Calculated properties

Zn3Cd3SnGe5As12 in P1 by r2SCAN (remark: doubtful: the gap is so narrow that the bands may be inverted) -> harmonic mean of the directional hole effective masses 0.051 m0
W2Mo3S2Se8 in Cm, atomically thin sheet, 1-layer by rVV10 -> harmonic mean of the directional hole effective masses 0.574 m0
Cs2NiCl5 in I4mm by PBEsol -> harmonic mean of the directional hole effective masses 1.882 m0, G_VRH 5.92 GPa, modulus of elasticity (Hill average) 15.17 GPa, elastic stiffness c11 17.50 GPa, elastic stiffness c12 6.86 GPa, elastic stiffness c13 9.22 GPa
CuAuAl2Se4 in I-4 by SCAN -> harmonic mean of the directional hole effective masses 0.433 m0
Ba8Zn3HgO12 in P1 by PBEsol (remark: doubtful) -> harmonic mean of the directional hole effective masses 2.011 m0
Mg2VI6 in C2/m by EV93 (remark: doubtful) -> harmonic mean of the directional hole effective masses 3.177 m0
Ba3SrCa2O6 in P-62m by PBEsol -> harmonic mean of the directional hole effective masses 0.899 m0, formation energy referenced to the P-6m2 phases of BaSrO2 and BaCaO2 2.974 meV/atom
CsRbCdPb in Ama2 by EV93 -> harmonic mean of the directional hole effective masses 1.395 m0
MgZn5STe5 in Pm by r2SCAN -> harmonic mean of the directional hole effective masses 0.280 m0
Na5LiBi2O8 in Cmmm by LDA (remark: doubtful) -> harmonic mean of the directional hole effective masses 2.474 m0
WMoSe2Te2 in Cm by LDA -> harmonic mean of the directional hole effective masses 1.775 m0
BiSbTe3 in Pmn21 by rVV10 -> harmonic mean of the directional hole effective masses 0.788 m0; vs lab value: BiSbTe3 (R-3m): hole mass = 0.14 m_e (single crystal, cyclotron mass, field normal to sample surface, p-type metallic sample, Shubnikov-de Haas oscillations)
BaCa2MgSi2O8 in P-3 by PBEsol (remark: doubtful) -> harmonic mean of the directional hole effective masses 3.583 m0
Ta2Pt2AlIn in P-4m2 by r2SCAN -> harmonic mean of the directional hole effective masses 0.224 m0, G_VRH 81.20 GPa, modulus of elasticity (Hill average) 212.1 GPa, formation energy referenced to the F-43m phases of TaPtAl and TaPtIn 4.000 meV/atom, Poisson's ratio νH in the Hill approximation 0.306, longitudinal wave velocity of the polycrystalline aggregate 4.748 km s⁻¹
InGaS2Se in Cm by TM -> harmonic mean of the directional hole effective masses 0.938 m0
HfZrS2Se2 in C2/m, atomically thin sheet, 5-layer-thick film by r2SCAN+D3(BJ) -> harmonic mean of the directional hole effective masses 0.234 m0